First-principles data

crystal, symmetry, case, method, remark, result
"MFM capacitor at V = 0 (film: Pca21 Hf₀.₅Zr₀.₅O₂ (001), both electrodes: W (110))", -, "8 cation planes thick, ordered alloy, bcc W strained to fit the film, abrupt single-domain model, polarization counted from cubic fluorite, with Ta in place of all the outermost cations and 1/2 O added for each outermost cation at its top interface", TASK on r²SCAN+rVV10 geometries, "not checked against measurements; such voltages were far off in lab checks, mostly with the wrong sign", Vbi at D = 0 (top electron barrier minus bottom) -0.09 V
hydroxylated (0001) slab of wurtzite ZnO (bridging OH: 5.6 nm⁻²), -, "surface O atom (bonded to H and Zn, and to Al of the adsorbate; donating an H bond to O; 0.6 Å above the adsorbate-free surface's top heavy atom) beside reacted AlEt3 (split into C4H10Al (on O) and C2H5 (on Zn)), surface coverage 0.92 nm⁻²", PBEsol ΔSCF on r²SCAN+rVV10 geometries, "its lab check passed, but had no case like this; the slab has an unscreened polarization field; the slab's own field lowers the top's lines by roughly 0.2 eV against the substrate's; other products may be lower", BE(O 1s) relative to E_vac of the surface prior to adsorption (single-line experimental calibration) 534.65 eV; ΔBE(O 1s) vs. the substrate peak 1.12 eV
ZrSiO4, I41/amd, "Al on Si's site next to Al on Si's site, charge -1, spin 1/2, about Cs symmetry, nucleus: Al with 4 O at 1.73 Å, part of the defect, 3.3 Å from the atom with the most spin", DD-PBE0 on HSE06 geometries, this charge is never the stable one, aluminum-27 nuclear quadrupole coupling eQV_zz/h -9.71 MHz; net spin within the atom's Voronoi cell -0.001 electrons
ordered Mg₀.₅Zn₀.₅Se, P4̄m2, "Cd_Mg, ordered alloy", r²SCAN+rVV10, -, "r_min(Cd–Se), charge state q = 0 2.64 angstrom; off-center displacement of Cd (charge state 0) 0.01 angstrom"